Crystal	Space group	Case	Functional	Remark	Result	observed
D03 Fe3Ga	Fm-3m	-	DFT (LDA)	-	ΔHf -0.01 eV per atom	-
Na5Al3F14	P4/mnc	-	HSEsol	-	theoretical Eg 9.12 eV	-
C14 ScMn2	-	-	revTPSS	-	lattice parameter a 4.833 Å; c-axis lattice parameter 8.092 Å	a = 5.03, c = 8.19 Å (MgZn2 type (C14))
Bi3O4Cl	C2/c, No. 15	r2SCAN-optimized structure	G0W0 and the Wannier-Mott model, for the lowest exciton, which may be dark or indirect	with the binding by the Wannier–Mott model	theoretical optical band gap 3.86 eV	band gap = 2.79 eV (powder, indirect)